low quartz (SiO2), silicon vacancy defect adjacent to a fluorine substitutional on oxygen (VSi–FO), charge -1, C1 symmetry, local vibrational mode: the highest of 2, mainly a stretch of O-O, in a phonon gap by PBEsol at r2SCAN's lattice (remark: its lab check passed, but had no case like this) => ν_harm 980 cm-1
wurtzite AlN, hydrogen substitutional on nitrogen (HN), neutral, off-site H, vacancy–interstitial-like, directionally averaged by PBEsol (partly with r2SCAN force constants) + T-matrix and Boltzmann transport (remark: the same calculation in r2SCAN missed its lab check) => critical defect density n_c for a 10% loss of lattice thermal conductivity (LTC) at room temperature 4.4e+18 cm⁻³, critical defect density n_c for a 50% loss of lattice thermal conductivity (LTC) at room temperature 5.9e+19 cm⁻³
unmodified copper (111), ordered monolayer of the thiol C6H6S (R-SH → RS* + ½ H2, R = phenyl), 4.55 molecules per square nanometre, with 2 in the computational cell by r2SCAN+rVV10 on rev-vdW-DF2 geometries (remark: not checked against measurements) => Φ_bare 4.96 eV
unmodified cobalt (0001), ordered monolayer of the thiol C8H18S (R-SH → RS* + ½ H2, R = octyl), 4.76 molecules per square nanometre, with 1 in the computational cell by r2SCAN+rVV10 on rev-vdW-DF2 geometries (remark: this kind of calculation missed its lab check; such changes were mostly too negative) => WF shift vs. uncoated substrate -1.96 eV
TiN (Fm-3m), free-standing 0.75 nm thick (110) film, 5 atomic layers, 300 K, current along [1-10] by PBEsol on rescaled r2SCAN geometries (remark: not checked against measurements) => ballistic conductance per unit width G/W 8.50 G₀/nm, G_ballistic/A 0.885 ×10¹⁵ S/m², area-normalized ballistic conductance relative to bulk 0.698, (σ/τ)/(σ/τ)_bulk at equal constant τ 0.454
4-atom tungsten nucleus on the surface of monolayer WSe2, most stable structure located, not reacted with the substrate by HSE06+D3(BJ)//r2SCAN+rVV10 (remark: the same calculation in r2SCAN+rVV10 missed its lab check; the program warned about an electronic state) => average binding energy per atom of the supported cluster, free-atom reference (positive = bound) 4.15 eV
L12 Al3Sc Σ5 (210)[001] symmetric tilt boundary with Mg replacing Al, 0.89 solutes per nm² of boundary by r²SCAN => minimum Mg–Al separation 2.80 Å, minimum Mg–Sc separation 2.99 Å, expansion normal to the boundary relative to the clean boundary 0.04 Å
gaseous MoO2(Me-amd), name: (N,N'-dimethylacetamidinato)dioxomolybdenum by binary-encounter-Bethe (BEB) theory on Hartree-Fock orbitals with an ωB97M-V threshold (remark: not checked against measurements; Hartree-Fock's electronic state may differ from DFT's) => 8 eV total electron ionisation (EI) cross-section 0.0352 Å², 10 eV total electron ionisation (EI) cross-section 0.387 Å², 12 eV total electron ionisation (EI) cross-section 0.856 Å², 15 eV total electron ionisation (EI) cross-section 2.14 Å², 20 eV total electron ionisation (EI) cross-section 5.78 Å², 30 eV total electron ionisation (EI) cross-section 12.0 Å²
the aqueous cleavage of the Ti-O bond of Ti(OH)2F-OTi(OH)3 (a cluster model of TiO2) by HF, 3 further explicit waters, etchant at 1 mol/L, a path on which the metal first binds the new group by ωB97M-V/C-PCM//B3LYP-D4 (remark: this method missed its lab check; the metal has fewer neighbors than in many solids, so may react far more easily than its film; the metal may hold too few waters; ωB97M-V's barriers on metals are below measured ones; forms with a further bridge, which can be much lower, were left out) => activation free energy at 25 °C (largest rise from the reactants or any earlier minimum) 43.2 kJ/mol, base-10 logarithm of the per-bond Eyring rate in s⁻¹ at 25 °C and an etchant concentration of 1 mol L⁻¹ 5.2
gaseous GeCl2(NH2)2, name: diaminodichlorogermane by ωB97M-V without VV10//ωB97X-D3(BJ) (remark: not checked against measurements) => mean static electronic polarizability ⟨α⟩ 11.2 Å3
BaSnO3 perovskite, pseudomorphic (001) layer, equibiaxial strain -2%, crystal symmetry I4/mcm, pseudocubic axis convention a ≤ b by LDA (remark: the same calculation in r2SCAN+rVV10 missed its lab check; r2SCAN+rVV10 missed a lab check of how strain shifts anatase's soft mode) => frequency of the a-polarised soft phonon 142 cm-1, soft-mode wavenumber along b 142 cm-1, soft-mode frequency (E ∥ c) 149 cm-1, ratio of the soft-mode dielectric strength to the ionic permittivity along a 0.25, Δε_soft/ε_ion along b 0.25, proportion of the ionic dielectric response along c arising from the soft phonon 0.14
gas-phase reaction HfCp2Cl2 + Si(NH2)3 → HfCp2Cl + SiCl(NH2)3, second reactant: a molecular model of a K centre, which is a threefold Si with an unpaired electron; surface modeled: silicon nitride by ωB97X-D3(BJ) => change in entropy from reactants to products at 298 K and 1 bar 4.7 J/(mol K), zero-point energy correction to the reaction enthalpy 1.9 kJ/mol
wz-GaN, (0001) film strained biaxially by 0%, single-domain switching through the nonpolar layered hexagonal structure by LDA (remark: not checked against measurements) => activation barrier for ferroelectric switching 587.4 meV per formula unit
isolated slab with 16 metal-atom layers built from bulk ferroelectric Pca21 HfO2 in the (110) orientation, polar c axis, bare surfaces by r2SCAN+rVV10 (remark: not checked against measurements) => projection of the mid-slab polar displacement onto its bulk direction, normalized by the bulk magnitude 100 %, magnitude of the in-plane cation–anion polar displacement at the film center 0.288 Å, magnitude of the out-of-plane cation–anion polar displacement at the film center 0.000 Å
La(Hf) substitutional point defect at the 180° domain wall with (010) wall plane in FE orthorhombic Pca2_1 HfO2, unflipped tetragonal distortion, zero polar-layer shift across the wall, q = -1, defect at x = 0, y = 0, z = 0 of the nonpolar parent cell, areal density 1/(106 Å²) on the wall by r2SCAN+rVV10 (remark: not checked against measurements; uncorrected for its images' field, which can attract the wall) => domain-wall binding energy of the defect (positive = bound) 0.251 eV, abs(ΔE) between the two domains 0.001 eV
a-InZnO (In:Zn = 2:1), O atom (neighbours In at 2.09 Å (which has 4 O), In at 2.18 Å (5 O), In at 2.21 Å (6 O), In at 2.26 Å (5 O); 2.44 Å from the defect) at an O vacancy holding one H (charge +1; as H on metal; the missing O was bonded to 4 In; nearest metals In at 2.1 Å, In at 2.2 Å, In at 2.6 Å, In at 3.0 Å and In at 3.5 Å) by r²SCAN (remark: not checked against measurements; a learned potential made the glass; without the cell's charged background, about 0.2 eV higher per unit of positive charge; with the core hole its sign may differ) => O 1s BE shift (initial state only) vs. mean O BE of the defect-free film 0.68 eV, O 1s binding energy shift in the initial-state approximation, relative to the same atom without the defect 0.43 eV
PdTiGe (Pnma, No. 62), at the r2SCAN equilibrium geometry, lattice constants ordered b < a < c by GGA-PBEsol => G/A (ballistic) across (001) 0.0574 ×10¹⁵ S/m², G/A (ballistic) across (100) 0.0545 ×10¹⁵ S/m², G/A (ballistic) across (010) 0.0646 ×10¹⁵ S/m², G/A (ballistic) across (110) 0.0642 ×10¹⁵ S/m², G/A (ballistic) across (101) 0.0548 ×10¹⁵ S/m², G/A (ballistic) across (011) 0.0636 ×10¹⁵ S/m²
a-GaZnO (Ga:Zn = 5:1), O atom (neighbours Ga at 1.86 Å (which has 3 O), Ga at 1.86 Å (5 O), Ga at 2.00 Å (6 O); 2.69 Å from the defect) at an O vacancy (charge +1; the missing O was bonded to 3 Ga; nearest metals Ga at 1.7 Å, Ga at 1.9 Å, Ga at 2.1 Å, Ga at 2.8 Å and Zn at 3.1 Å) by r²SCAN (remark: not checked against measurements; a learned potential made the glass; this form is never the stable one in HSE06) => ¹⁷O isotropic hyperfine coupling constant -54.2 MHz, ¹⁷O hyperfine tensor eigenvalue closest to zero -47.2 MHz, ¹⁷O hyperfine principal value (intermediate in magnitude) -47.4 MHz, ¹⁷O HFC tensor principal value of greatest magnitude -68.1 MHz
gas-phase dissociative electron attachment e⁻ + Sn(allyl)Me3 → Sn(allyl)Me2⁻ + CH3 by B2GP-PLYP-D3(BJ)//ωB97X-D3(BJ) (remark: not checked against measurements) => E_th (thermochemical, 0 K) 1.10 eV
Tl2Pd (I4/mcm, No. 140), crystal structure from r2SCAN by LAK + Boltzmann transport with a constant mean free path (remark: the same calculation in r2SCAN missed its lab check; the mean Hall coefficient's sign depends on the scattering that is assumed) => apparent carrier concentration from the magnitude of the mean Hall coefficient at 295 K 3.89 ×10²² cm⁻³, Hall mobility per nm of mean free path at 295 K 1.05 cm2/V·s
bare W(110) slab, reaction Hf(MeCp)2Me(OMe) → Hf(MeCp)2(OMe)* + Me* (Hf(MeCp)2Me(OMe) = methoxo(methyl)bis(methylcyclopentadienyl)hafnium) at a full inhibitor layer of pyridine (bound by pyridine → C5H4N* + ½ H2; 4.7 per nm²), less one molecule per cell,, surface cell area 1.48 nm², p = 10 Pa by transition-state theory on optB88-vdW//r2SCAN+rVV10 (remark: not checked against measurements; with estimated vibrations) => log10 of the rate constant from the adsorbed state in s⁻¹ at 250 °C -10.1
molecular N2 trapped interstitially in an amorphous In/Ga/Zn oxide, In:Ga:Zn = 1:1:2, E_F = E_CBM, with respect to N2(g) by HSE (remark: a learned potential made the glass; not checked against measurements; without dispersion) => standard deviation of the formation energy across sites adjacent to voids in charge state 0 0.48 eV
Ga2O3 in the amorphous state, O atom (bonded to 3 Ga; 2.92 Å from the defect) at an O vacancy holding one H (charge -1; as H on metal; the missing O was bonded to 3 Ga; nearest metals Ga at 1.3 Å, Ga at 1.6 Å, Ga at 2.6 Å, Ga at 3.5 Å and Ga at 3.5 Å) by LAK on r2SCAN geometries (remark: such values missed their lab check; a learned potential made the glass; metals trap two of the electrons, and in HSE06 such forms are almost never as stable as charge +1) => ¹⁷O NMR quadrupolar coupling parameter C_Q 6.19 MHz
amorphous Ga-Zn oxide (Ga:Zn = 1:5), Zn atom (bonded to 4 O; 3.42 Å from the defect) at an O vacancy (charge 0; the missing O was bonded to 4 Zn; nearest metals Zn at 1.5 Å, Zn at 1.7 Å, Zn at 2.0 Å, Zn at 2.1 Å and Zn at 2.8 Å) by LAK on r2SCAN geometries (remark: such values missed their lab check; a learned potential made the glass) => ⁶⁷Zn quadrupolar coupling constant C_Q -22.9 MHz
gas-phase dissociation V(NEtMe)2⁺ → V(NEtMe) + NEtMe⁺ (rearranged) by ωB97M-V//ωB97X-D3(BJ) (remark: not checked against measurements) => dissociation energy at 0 K 2.70 eV
non-crystalline InGaZnO4 formed by cooling at 3 kelvin per picosecond, O atom (neighbours Ga at 1.84 Å (which has 4 O), Zn at 1.94 Å (4 O), In at 2.14 Å (6 O); 3.08 Å from the defect) at an O vacancy (charge +2; the missing O was bonded to 1 Ga and 2 Zn; nearest metals Ga at 2.0 Å, Zn at 2.1 Å, Zn at 2.7 Å, Ga at 3.1 Å and Ga at 3.1 Å) by r²SCAN (remark: such values missed their lab check; a learned potential made the glass; the structure isn't a minimum in HSE06; includes a lasting rearrangement of the glass) => ¹⁷O NMR quadrupolar coupling parameter C_Q 4.35 MHz, electric field gradient asymmetry parameter 0.35
aqueous C5H8O2, singlet, protonated at C; ligand, in any protonation state: acetylacetonate by B3LYP-D4/C-PCM with 12 explicit outer waters => mean number of hydrogen bonds accepted from the solute by outer-shell water molecules 0.0, average number of H-bonds accepted from outer-shell waters 3.7
Pca2_1 Hf0.5Zr0.5O2:Mo with 12.5% Mo and 6.25% charge-compensating vacancies, both on the cation sublattice, zero stress, one Zr14Hf12Mo4O64 special quasirandom structure (SQS) by r2SCAN+rVV10 => effective coordination number (ECN) of Mo 5.2, average bond distance of Mo to its bonded neighbors 1.881 Å, effective coordination number (ECN) of Hf 6.2, average bond distance of Hf to its bonded neighbors 2.109 Å, effective coordination number (ECN) of Zr 6.1, average bond distance of Zr to its bonded neighbors 2.116 Å
H_i defect in amorphous In-Ga-Zn oxide, cation ratio In:Ga:Zn = 3:1:2, number of atoms: 168, sample index: 3, Fermi level: CBM, reference: ½H2 by HSE06 (relaxed in HSE06) (remark: a learned potential made the glass; the activation energy is too high, to judge by measurements; corrected for the glass's own relaxation) => ΔE_f(min) + ΔE_m(long-range) for charge state +1 0.16 eV
reaction MoO(OH)Br2* + H* → MoOBr2* + H2O* on the Mo(321) surface by harmonic transition-state theory on optB88-vdW//rev-vdW-DF2 (remark: the same calculation in rev-vdW-DF2 missed its lab check on barriers; only an estimate, as no saddle converged; further bonds break past the saddle) => lg(k_f/s⁻¹) at 200 °C, site-normalised, unit coverages -0.4, lg(k_f/s⁻¹) at 300 °C, site-normalised, unit coverages 2.2, lg(k_f/s⁻¹) at 400 °C, site-normalised, unit coverages 4.0
Si(001) surface with a 2×1 surface unit cell and H termination, reaction H* + H* → H2(g) (recombinative desorption) at the two atoms of one dimer (Si-H and Si-H), 2.36 nm² surface cell by RPBE//r2SCAN+rVV10 (remark: not checked against measurements) => energy of reaction to the separated products 1.85 eV, energy of reaction to the adsorbed products (desorption not included) 1.86 eV, ΔE_des of the gaseous product -0.02 eV
alpha-Al2O3 (R-3c), P on Al's site, net spin 1 μB at charge +1 and 0 μB at charge 0 by DD-r2SCAN (remark: one charge is never the lowest (negative U)) => (+1/0) defect level above the top of the valence band 5.55 eV, (+1/0) defect level below the bottom of the conduction band 4.60 eV